crystal & symmetry & system & theory & result & measured \\
\hline
Mg-Rh-Ga compound Mg$_3$RhGa$_2$ & Immm & - & r2SCAN & lowest zone-centre optic mode frequency (negative when imaginary) 81.06 cm⁻¹ & - \\
NaLiBe2As2 & P-3m1 & - & PBEsol & lowest zone-centre optic mode frequency (negative when imaginary) 75.03 cm⁻¹; one-third of the trace of the high-frequency dielectric tensor 9.715; long-wavelength index of refraction (isotropic average) 3.117 & - \\
CsYBiH & P3m1 & - & PET-MAD-S 1.6 (machine-learned potential) & lowest zone-centre optic mode frequency (negative when imaginary) 43.93 cm⁻¹ & - \\
Cd$_4$MgS$_2$Se$_3$ & R3m & uniaxially strained by -4.5% along [0001], zero transverse strain & PBEsol & lowest zone-centre optic mode frequency (negative when imaginary) 22.69 cm⁻¹ & - \\
ZrPdSi$_2$ (zirconium palladium silicide) & R-3m & - & PBEsol & lowest zone-centre optic mode frequency (negative when imaginary) 144.4 cm⁻¹; 300 K lattice-scattering resistivity in the basal plane 26.20 micro-ohm cm; e-ph resistivity at 300 K (I ∥ c) 19.91 micro-ohm cm; λ$_e$-ph 0.306; electron mean free path (EMFP) at 300 K 10.66 nm & - \\
6H-ZnS & - & - & r2SCAN & lowest zone-centre optic mode frequency (negative when imaginary) 43.14 cm⁻¹; one-third of the trace of the high-frequency dielectric tensor 5.416; long-wavelength index of refraction (isotropic average) 2.327; signed birefringence (n$_ε$ − n$_ω$) 0.008 & ZnS (phase not stated): electronic permittivity = 5.07 (square of refractive index, labelled sodium D line), refractive index = 2.3 (visible spectrum); ZnS (wurtzite, P63mc): size of the birefringence = 0.004 (single crystal, at 1400 nm) \\
CdPbSSe & P6$_3$mc & lattice fixed to that of HgCdSSe & PBEsol & lowest zone-centre optic mode frequency (negative when imaginary) -35.51 cm⁻¹ & - \\
Rh$_2$LaB$_2$P & I4/mmm & - & PBEsol & lowest zone-centre optic mode frequency (negative when imaginary) -87.84 cm⁻¹ & - \\
Mg$_2$TaN$_3$ (magnesium tantalum nitride) & C2/c & - & PBEsol & lowest zone-centre optic mode frequency (negative when imaginary) 118.8 cm⁻¹; one-third of the trace of the high-frequency dielectric tensor 6.206; κ$_l$,avg (300 K) 20.89 W m⁻¹ K⁻¹; average lattice thermal conductivity of the isotopically pure crystal at 300 K 21.07 W m⁻¹ K⁻¹; long-wavelength index of refraction (isotropic average) 2.491 & - \\
Ti-Ir-Rh-Sn compound TiIrRhSn & I-4m2 & - & LDA & lowest zone-centre optic mode frequency (negative when imaginary) 117.3 cm⁻¹ & - \\
montroydite (HgO) & Pnma & +2% (001) biaxial strain & LDA & lowest zone-centre optic mode frequency (negative when imaginary) 36.84 cm⁻¹ & - \\
Sn$_3$Si$_2$Ge & Imm2 & -1% (001) biaxial strain & PBE0-1/3 & lowest zone-centre optic mode frequency (negative when imaginary) 68.92 cm⁻¹ & - \\
Y2Ni2Ga & Immm & -1.5% biaxial strain in the (001) plane & HSE06 & lowest zone-centre optic mode frequency (negative when imaginary) 124.2 cm⁻¹ & - \\
Sr-Rh-Zn compound SrRhZn & P-6m2 & - & HSEsol & lowest zone-centre optic mode frequency (negative when imaginary) 105.5 cm⁻¹ & - \\
SrCaO$_2$ (strontium calcium oxide) & R-3m & - & r2SCAN & lowest zone-centre optic mode frequency (negative when imaginary) 140.3 cm⁻¹ & - \\
AlLaSb$_2$S$_6$ & R3m & - & PET-OMAD-S+D3(BJ) (machine-learned potential) & lowest zone-centre optic mode frequency (negative when imaginary) 26.63 cm⁻¹ & - \\
HfMoSe2Te2 & P-6m2 & same cell size and shape as TiMoSe2Te2 & r²SCAN+rVV10 & lowest zone-centre optic mode frequency (negative when imaginary) 22.63 cm⁻¹ & - \\
GeF$_4$ & I-43m & under 1 GPa & vdW-DF3-opt1 & lowest zone-centre optic mode frequency (negative when imaginary) 158.6 cm⁻¹ & - \\
Zr8Ni3Ge & P422 & - & PET-OMat-S (machine-learned potential) & lowest zone-centre optic mode frequency (negative when imaginary) 85.10 cm⁻¹ & - \\
Ba$_2$SiS$_4$ & P2$_1$/m & lattice fixed to that of Sr$_2$SiS$_4$ & HSE06 & lowest zone-centre optic mode frequency (negative when imaginary) 63.34 cm⁻¹ & - \\
RuSi (ruthenium silicide) & Immm & - & HSE06 & lowest zone-centre optic mode frequency (negative when imaginary) 192.3 cm⁻¹ & - \\
Cs$_2$P$_2$SO$_5$ & Imm2 & +2% (001) biaxial strain & r2SCAN & lowest zone-centre optic mode frequency (negative when imaginary) -48.41 cm⁻¹; one-third of the trace of the high-frequency dielectric tensor 2.279; long-wavelength index of refraction (isotropic average) 1.510 & - \\
CaIr$_2$SiPb & I4mm & - & r2SCAN & lowest zone-centre optic mode frequency (negative when imaginary) 95.19 cm⁻¹ & - \\
Ta-Ir-Rh-Zn compound TaIrRhZn & I-4m2 & uniaxial strain ∥ [001]: +0.75% & r2SCAN & lowest zone-centre optic mode frequency (negative when imaginary) 132.3 cm⁻¹ & - \\